First-principles data

formula; symmetry; system; functional; remark; result
zirconium niobium telluride (Zr₂NbTe₆); C2/m; -; rVV10; -; volume per atom 30.9 Å3/atom
intermetallic Ti₅In; P-62m; neutral indium vacancy (V_In), simulation box of 36 atoms; DFT (r2SCAN); -; near-Fermi-level density of states (DOS, window half-width ≈ 0.4 eV) 1.106 states/eV per atom
silver hafnium chloride (Ag₂HfCl₆); P-31m; two-dimensional crystal, thickness of 3 layers; HSE06+D3; -; computed band gap 4.07 eV
rock-salt thulium monosulfide; -; -; SOGGA; -; volume per atom 20.0 Å3/atom
iridium germanide (IrGe₄); C2/c; neutral iridium self-interstitial (Irᵢ), simulation box of 30 atoms; DFT (r2SCAN); -; maximum atomic displacement in the host lattice 0.885 Å
intermetallic MgIn₂Ga₉; P4/mmm; -; hybrid DFT (HSE06); -; near-Fermi-level density of states (DOS, window half-width ≈ 0.4 eV) 0.362 states/eV per atom
indium aluminum arsenide (In₂AlAs₃); P-3m1; (10-10) face, 13.6 Å thick film; hybrid DFT (HSE06); -; near-Fermi-level density of states (DOS, window half-width ≈ 0.2 eV) 0.221 states/eV per atom
ZrS (zirconium monosulfide); P4/nmm; (1 0 0) face, 8.9 Å thick film; MS1; doubtful: it includes the strain energy of another functional's geometry; surface energy σ 1.19 J/m2
intermetallic MgScPd₄Ga₂; R-3m; -; hybrid DFT (HSE06); -; computed band gap 0.00 eV
tetragonal strontium hafnate; I4/mcm; zirconium replacing strontium (Zr_Sr), 1 out of 8; DFT (LDA); doubtful: the moment doesn't fit the electron count, so bands are partly filled on this k-mesh; "total spin magnetic moment of the cell 1.876 Bohr magnetons; largest single-site spin moment (m_max) 1.181 Bohr magnetons"
WMo₃S₂Se₆; Pm; tantalum replacing molybdenum (Ta_Mo) (site 2 of 3), 1 out of 6; optB86b-vdW; doubtful: it includes the strain energy of another functional's geometry; substitution energy -0.16 eV
MoWO6; P-1; -; hybrid DFT (HSE06); doubtful: it includes the strain energy of another functional's geometry; MoO₃–WO₃ mixing energy (P21/m endmembers as reference) 3.129 meV per atom
intermetallic NiIn₆; P4/mmm; aluminum replacing indium (Al_In) (site 3 of 3), 1 out of 24; PBEsol+DMFT; -; "long-time d-shell moment in the paramagnet (maximum over sites) 0.055 Bohr magnetons; max. instantaneous d moment 0.952 Bohr magnetons"
yttrium tantalum nitride (YTaN₂); P6₃/mmc; (11-20) face, 4.7 Å thick film; hybrid DFT (HSE06); -; near-Fermi-level density of states (DOS, window half-width ≈ 0.2 eV) 0.259 states/eV per atom
intermetallic Ag₃CuAl₃; I4mm; -; DFT (r2SCAN); -; volume per atom 15.5 Å3/atom
RuRh5Al6; Immm; -; hybrid DFT (HSE06); -; near-Fermi-level density of states (DOS, window half-width ≈ 0.4 eV) 0.115 states/eV per atom